With PBEsol, we obtain for tetragonal Hg₄CdSe₂Te₃ (space group No. 119) an elastic modulus C44 of 19.05 GPa, a ν (Hill average) of 0.363, a longitudinal wave velocity of the polycrystalline aggregate of 2.899 km/s, a speed of sound (shear waves, polycrystal) of 1.345 km/s and an elastic Debye temperature θD of 141.9 K.

With PET-OMAD-S (machine-learned potential), we obtain for rhombohedral Ga₄InAs₃Sb₂ (space group No. 160) an elastic modulus C44 of 25.74 GPa, a ν (Hill average) of 0.271, an empirically estimated Vickers hardness of 4.389 GPa, a longitudinal wave velocity of the polycrystalline aggregate of 4.112 km/s, a speed of sound (shear waves, polycrystal) of 2.304 km/s and an elastic Debye temperature θD of 257.2 K.

Calculations on tetragonal Sn₂AgRh₂ (space group No. 127) with MACE-MPA-0 (machine-learned potential) yield an elastic modulus C44 of 40.73 GPa, a ν (Hill average) of 0.360, a longitudinal wave velocity of the polycrystalline aggregate of 4.161 km/s, a speed of sound (shear waves, polycrystal) of 1.947 km/s and an elastic Debye temperature θD of 248.4 K.

With SevenNet-l3i5 (machine-learned potential), we obtain for rhombohedral In₃GaCo₃ (space group No. 166) an elastic modulus C44 of 32.80 GPa, a Γ-point frequency of the computational cell's topmost phonon branch of 248.6 cm^-1, a ν (Hill average) of 0.366, a longitudinal wave velocity of the polycrystalline aggregate of 4.386 km/s, a speed of sound (shear waves, polycrystal) of 2.014 km/s and an elastic Debye temperature θD of 266.3 K.

Calculations on Ti4C2SbP (space group P-6m2) with PET-MAD-S 1.6 (machine-learned potential) yield an elastic modulus C44 of 104.6 GPa, a ν (Hill average) of 0.227, a longitudinal wave velocity of the polycrystalline aggregate of 7.046 km/s, a speed of sound (shear waves, polycrystal) of 4.186 km/s and an elastic Debye temperature θD of 576.8 K.

Calculations on rhombohedral PbGaAlBr₆ (space group No. 146) with MACE-MPA-0+D3(BJ) (machine-learned potential) yield an elastic modulus C44 of 2.95 GPa, a Γ-point frequency of the computational cell's topmost phonon branch of 397.2 cm^-1, an alloy formation enthalpy from the R3 parent compounds Ga₂PbBr₆ and Al₂PbBr₆ of -28.34 meV per atom and a ν (Hill average) of 0.265.

Calculations on scheelite-type BaWO4 (space group I41/a) with WC yield an elastic modulus C44 of 27.98 GPa, a ν (Hill average) of 0.326, a longitudinal wave velocity of the polycrystalline aggregate of 3.898 km/s, a speed of sound (shear waves, polycrystal) of 1.979 km/s and an elastic Debye temperature θD of 259.1 K.

With SevenNet-0 (machine-learned potential), we obtain for rhombohedral Al₃Sc₄N₇ (space group No. 160) an elastic modulus C44 of 112.6 GPa and a ν (Hill average) of 0.316.

Calculations on rhombohedral Ni₄Pt₂Co (space group No. 160) with EAM (force field) yield an elastic modulus C44 of 57.73 GPa, a ν (Hill average) of 0.350, a longitudinal wave velocity of the polycrystalline aggregate of 4.424 km/s, a speed of sound (shear waves, polycrystal) of 2.125 km/s and an elastic Debye temperature θD of 310.6 K.

With r2SCAN, we obtain for hexagonal AlFe₃Sc₂ (space group No. 194) (remark: doubtful) an elastic modulus C44 of 50.15 GPa, a ν (Hill average) of 0.241, a longitudinal wave velocity of the polycrystalline aggregate of 5.986 km/s, a speed of sound (shear waves, polycrystal) of 3.497 km/s and an elastic Debye temperature θD of 465.1 K.

Calculations on hexagonal CoFeSi (space group No. 189) with PET-OMat-S (machine-learned potential) yield an elastic modulus C44 of 115.8 GPa, a ν (Hill average) of 0.272, a longitudinal wave velocity of the polycrystalline aggregate of 6.659 km/s, a speed of sound (shear waves, polycrystal) of 3.730 km/s and an elastic Debye temperature θD of 547.9 K.

Calculations on tetragonal AgSc₃Mg₄ (space group No. 123) with SevenNet-l3i5 (machine-learned potential) yield an elastic modulus C44 of 35.34 GPa, a ν (Hill average) of 0.356, a longitudinal wave velocity of the polycrystalline aggregate of 4.787 km/s, a speed of sound (shear waves, polycrystal) of 2.263 km/s and an elastic Debye temperature θD of 270.8 K.

Calculations on trigonal BiSn₈Ba₃ (space group No. 156) with MACE-MPA-0 (machine-learned potential) yield an elastic modulus C44 of 10.95 GPa and a ν (Hill average) of 0.380.

With PBEsol, we obtain for tetragonal PdRb₂H₄ (space group No. 139) an elastic modulus C44 of 6.49 GPa, a ν (Hill average) of 0.298, a longitudinal wave velocity of the polycrystalline aggregate of 2.678 km/s, a speed of sound (shear waves, polycrystal) of 1.436 km/s and an elastic Debye temperature θD of 174.0 K.

With SevenNet-l3i5 (machine-learned potential), we obtain for trigonal InHgTlCl₆ (space group No. 149) an elastic modulus C44 of 4.86 GPa, a ν (Hill average) of 0.412, a longitudinal wave velocity of the polycrystalline aggregate of 2.321 km/s, a speed of sound (shear waves, polycrystal) of 0.897 km/s and an elastic Debye temperature θD of 95.43 K.

With PET-OMat-S (machine-learned potential), we obtain for rhombohedral Ga₄NiPd₃ (space group No. 146) an elastic modulus C44 of 51.35 GPa and a ν (Hill average) of 0.324.

With PBEsol, we obtain for tetragonal TaCs₂Br₄I₂ (space group No. 139) an elastic modulus C44 of 8.32 GPa, a Γ-point frequency of the computational cell's topmost phonon branch of 201.9 cm^-1, a ν (Hill average) of 0.262, a longitudinal wave velocity of the polycrystalline aggregate of 1.978 km/s, a speed of sound (shear waves, polycrystal) of 1.123 km/s and an elastic Debye temperature θD of 112.4 K.

Calculations on Y4ScS4 (space group I4/m) with PET-MAD-S 1.6 (machine-learned potential) yield an elastic modulus C44 of 36.59 GPa, a ν (Hill average) of 0.232, a longitudinal wave velocity of the polycrystalline aggregate of 5.752 km/s, a speed of sound (shear waves, polycrystal) of 3.396 km/s and an elastic Debye temperature θD of 397.4 K.

With r2SCAN, we obtain for tetragonal LiNaCs₂Te₂ (space group No. 115) an elastic modulus C44 of 5.34 GPa, a ν (Hill average) of 0.298, a longitudinal wave velocity of the polycrystalline aggregate of 2.622 km/s, a speed of sound (shear waves, polycrystal) of 1.406 km/s and an elastic Debye temperature θD of 138.6 K.

Calculations on orthorhombic triiron aluminide (space group No. 71) with PET-OMat-S (machine-learned potential) yield an elastic modulus C44 of 124.8 GPa, a ν (Hill average) of 0.337, a longitudinal wave velocity of the polycrystalline aggregate of 5.302 km/s, a speed of sound (shear waves, polycrystal) of 2.630 km/s and an elastic Debye temperature θD of 386.6 K.

Calculations on tetragonal Ag₄Mg₂Sr (space group No. 139) with PBEsol yield an elastic modulus C44 of 17.59 GPa, a ν (Hill average) of 0.325, a longitudinal wave velocity of the polycrystalline aggregate of 3.761 km/s, a speed of sound (shear waves, polycrystal) of 1.916 km/s and an elastic Debye temperature θD of 233.1 K.

With PET-MAD-S 1.6+D3(BJ) (machine-learned potential), we obtain for tetragonal GaIn₄P₅ (space group No. 82) an elastic modulus C44 of 47.45 GPa, a ν (Hill average) of 0.286, an empirically estimated Vickers hardness of 5.199 GPa, a longitudinal wave velocity of the polycrystalline aggregate of 4.948 km/s, a speed of sound (shear waves, polycrystal) of 2.707 km/s and an elastic Debye temperature θD of 310.8 K.

With PET-MAD-S 1.6 (machine-learned potential), we obtain for tetragonal RhZrMg₂ (space group No. 99) (remark: doubtful: it relaxed to a cell whose proportions differ from the given one's by over 8%) an elastic modulus C44 of 44.32 GPa, a ν (Hill average) of 0.291, a longitudinal wave velocity of the polycrystalline aggregate of 4.544 km/s, a speed of sound (shear waves, polycrystal) of 2.468 km/s and an elastic Debye temperature θD of 305.0 K.

Calculations on tetragonal Pd₄HfMg₃ (space group No. 123) with PET-OMat-S (machine-learned potential) yield an elastic modulus C44 of 50.46 GPa and a ν (Hill average) of 0.397.